crystal & system & theory & remark & result \\
\hline
amorphous indium gallium zinc oxide with an atomic ratio of In:Ga:Zn = 3:2:1 & In atom (bonded to 4 O; to 5 O without the defect; 2.98 Å from the defect) at an O vacancy (charge 0; the missing O was bonded to 2 In, 1 Ga and 1 Zn; nearest metals Zn at 1.7 Å, Ga at 1.7 Å, In at 2.6 Å, In at 3.0 Å and In at 3.7 Å) & LAK on r2SCAN geometries & such values missed their lab check, which had only other elements; a learned potential made the glass & quadrupole coupling constant C_Q of ¹¹⁵In -221 MHz \\
amorphous In-Ga-O with In:Ga = 1:1 & In atom (neighbours O at 2.09, 2.14, 2.14, 2.18 and 2.24 Å; nearest metal In at 3.05 Å; 2.13 Å from the defect) at an O vacancy (charge +2; the missing O was bonded to 2 In and 1 Ga; nearest metals In at 2.1 Å, Ga at 2.5 Å, In at 2.6 Å, In at 3.2 Å and In at 3.3 Å) & LAK on r2SCAN geometries & such values missed their lab check, which had only other elements; a learned potential made the glass; includes a lasting rearrangement of the glass & quadrupole coupling constant C_Q of ¹¹⁵In 237 MHz; quadrupolar asymmetry 0.20 \\
amorphous In-Zn oxide (In:Zn = 1:1) & In atom (bonded to 4 O and 1 H; to 5 O without the defect; 1.90 Å from the defect) at an O vacancy holding one H (charge +1; as H on metal; the missing O was bonded to 1 In and 3 Zn; nearest metals Zn at 1.9 Å, In at 1.9 Å, Zn at 2.1 Å, Zn at 2.6 Å and Zn at 3.3 Å) & HSE06 on r2SCAN geometries & such values missed their lab check, which had only other elements; a learned potential made the glass & quadrupole coupling constant C_Q of ¹¹⁵In 208 MHz \\
amorphous In-Ga-Zn oxide (In:Ga:Zn = 2:1:1) & In atom (bonded to 5 O; 3.36 Å from the defect) at interstitial H (charge +1; as a hydroxyl; nearest metals Ga at 2.3 Å, In at 2.4 Å, Ga at 2.5 Å, Ga at 2.8 Å and In at 3.0 Å) & r²SCAN & such values missed their lab check, which had only other elements; a learned potential made the glass & quadrupole coupling constant C_Q of ¹¹⁵In 221 MHz; quadrupolar asymmetry 0.88 \\
non-crystalline In2O3 & In atom (bonded to 5 O; 3.95 Å from the defect) at an O vacancy holding two H (charge +2; as one H on metal and a hydroxyl; the missing O was bonded to 4 In; nearest metals In at 1.9 Å, In at 2.2 Å, In at 2.3 Å, In at 2.5 Å and In at 3.7 Å) & r²SCAN & such values missed their lab check, which had only other elements; a learned potential made the glass; the sign means little, as η is near 1 & quadrupole coupling constant C_Q of ¹¹⁵In 117 MHz; quadrupolar asymmetry 0.97 \\
amorphous InGaZnO4 (cooled at 270 K/ps) & In atom (bonded to 5 O; 3.96 Å from the defect) at interstitial H (charge -1; as H on metal; nearest metals In at 1.8 Å, In at 1.9 Å, In at 2.6 Å, Zn at 3.2 Å and In at 3.6 Å) & LAK on r2SCAN geometries & such values missed their lab check, which had only other elements; a learned potential made the glass; usually not the lowest form at this charge & quadrupole coupling constant C_Q of ¹¹⁵In 230 MHz \\
amorphous indium gallium zinc oxide with an atomic ratio of In:Ga:Zn = 5:1:3 & In atom (bonded to 6 O; 3.35 Å from the defect) at interstitial H (charge +1; as a hydroxyl; nearest metals In at 2.6 Å, Zn at 2.6 Å, In at 2.6 Å, In at 2.6 Å and In at 2.7 Å) & HSE06 on r2SCAN geometries & such values missed their lab check, which had only other elements; a learned potential made the glass & quadrupole coupling constant C_Q of ¹¹⁵In 268 MHz \\
amorphous indium gallium zinc oxide with an atomic ratio of In:Ga:Zn = 4:1:1 & In atom (bonded to 5 O at 2.04 to 2.47 Å), pristine, quenched model 2 & HSE06 on r2SCAN geometries & such values missed their lab check, which had only other elements; a learned potential made the glass & quadrupole coupling constant C_Q of ¹¹⁵In 279 MHz \\
amorphous In-Ga-O with In:Ga = 3:1 & In atom (bonded to 5 O at 2.09 to 2.25 Å), pristine, quenched model 1 & LAK on r2SCAN geometries & such values missed their lab check, which had only other elements; a learned potential made the glass & quadrupole coupling constant C_Q of ¹¹⁵In 172 MHz \\
amorphous In-Ga oxide (In:Ga = 2:1) & In atom (bonded to 7 O; 3.79 Å from the defect) at an O vacancy holding two H (charge 0; as two H on metals; the missing O was bonded to 4 In; nearest metals In at 2.1 Å, In at 2.2 Å, In at 2.6 Å, In at 2.6 Å and In at 3.5 Å) & LAK on r2SCAN geometries & such values missed their lab check, which had only other elements; a learned potential made the glass & quadrupole coupling constant C_Q of ¹¹⁵In 233 MHz \\
amorphous indium gallium zinc oxide with an atomic ratio of In:Ga:Zn = 10:1:1 & In atom (bonded to 4 O and 1 H; to 5 O without the defect; 2.23 Å from the defect) at an O vacancy holding two H (charge +2; as one H on metal and a hydroxyl; the missing O was bonded to 2 In, 1 Ga and 1 Zn; nearest metals In at 2.1 Å, Zn at 2.2 Å, In at 2.2 Å, Ga at 2.4 Å and Ga at 3.7 Å) & r²SCAN & such values missed their lab check, which had only other elements; a learned potential made the glass & quadrupole coupling constant C_Q of ¹¹⁵In 270 MHz; quadrupolar asymmetry 0.26 \\
amorphous In-Ga-Zn oxide (In:Ga:Zn = 3:1:2) & In atom (bonded to 6 O; 3.44 Å from the defect) at an O vacancy holding one H (charge +1; as H on metal; the missing O was bonded to 3 In and 1 Zn; nearest metals Zn at 1.7 Å, In at 2.2 Å, In at 2.5 Å, In at 2.6 Å and In at 3.4 Å) & HSE06 on r2SCAN geometries & such values missed their lab check, which had only other elements; a learned potential made the glass; includes a lasting rearrangement of the glass & quadrupole coupling constant C_Q of ¹¹⁵In 152 MHz \\
amorphous indium gallium zinc oxide with an atomic ratio of In:Ga:Zn = 5:1:6 & In atom (with a share of the trapped electrons; neighbours O at 2.14, 2.17 and 2.18 Å; nearest metal In at 3.07 Å; 1.49 Å from the defect) at an O vacancy (charge 0; the missing O was bonded to 4 In; nearest metals In at 1.5 Å, In at 2.1 Å, In at 2.2 Å, In at 2.6 Å and Zn at 3.7 Å) & HSE06 on r2SCAN geometries & such values missed their lab check, which had only other elements; a learned potential made the glass; the sign means little, as η is near 1 & quadrupole coupling constant C_Q of ¹¹⁵In -348 MHz; quadrupolar asymmetry 0.89 \\
amorphous indium gallium zinc oxide with an atomic ratio of In:Ga:Zn = 1:3:6 & In atom (bonded to 5 O; to 6 O without the defect; 2.82 Å from the defect) at an O vacancy (charge 0; the missing O was bonded to 1 In, 2 Ga and 1 Zn; nearest metals Ga at 1.6 Å, Ga at 1.7 Å, Zn at 1.8 Å, In at 2.8 Å and Ga at 3.2 Å) & r²SCAN & such values missed their lab check, which had only other elements; a learned potential made the glass; the sign means little, as η is near 1 & quadrupole coupling constant C_Q of ¹¹⁵In -335 MHz; quadrupolar asymmetry 0.96 \\
amorphous indium gallium zinc oxide with an atomic ratio of In:Ga:Zn = 2:2:1 & In atom (bonded to 5 O at 2.06 to 2.21 Å), pristine, quenched model 1 & HSE06 on r2SCAN geometries & such values missed their lab check, which had only other elements; a learned potential made the glass & quadrupole coupling constant C_Q of ¹¹⁵In -227 MHz \\
amorphous indium gallium zinc oxide with an atomic ratio of In:Ga:Zn = 3:1:1 & In atom (bonded to 5 O; 3.94 Å from the defect) at an O vacancy holding one H (charge +1; as H on metal; the missing O was bonded to 2 In and 1 Ga; nearest metals Ga at 1.6 Å, In at 2.2 Å, In at 2.6 Å, In at 3.2 Å and In at 3.6 Å) & LAK on r2SCAN geometries & such values missed their lab check, which had only other elements; a learned potential made the glass & quadrupole coupling constant C_Q of ¹¹⁵In 228 MHz \\
amorphous indium gallium zinc oxide with an atomic ratio of In:Ga:Zn = 2:1:2 & In atom (bonded to 5 O and 1 H; to 6 O without the defect; 2.24 Å from the defect) at an O vacancy holding one H (charge +1; as H on metal; the missing O was bonded to 2 In and 2 Zn; nearest metals Zn at 1.8 Å, Zn at 1.9 Å, In at 2.2 Å, In at 2.6 Å and Ga at 3.4 Å) & HSE06 on r2SCAN geometries & such values missed their lab check, which had only other elements; a learned potential made the glass & quadrupole coupling constant C_Q of ¹¹⁵In -217 MHz \\
amorphous indium gallium zinc oxide with an atomic ratio of In:Ga:Zn = 1:1:2 & In atom (bonded to 6 O; 3.99 Å from the defect) at an O vacancy holding two H (charge +2; as one H on metal and a hydroxyl; the missing O was bonded to 2 In and 2 Zn; nearest metals Zn at 1.8 Å, In at 2.1 Å, In at 2.4 Å, Zn at 3.0 Å and Ga at 3.4 Å) & HSE06 on r2SCAN geometries & such values missed their lab check, which had only other elements; a learned potential made the glass & quadrupole coupling constant C_Q of ¹¹⁵In 329 MHz \\